{"formula": "Zr2GeSiO8", "sg": "I-4", "xc": "N12", "formation enthalpy [eV atom⁻¹]": -2.86}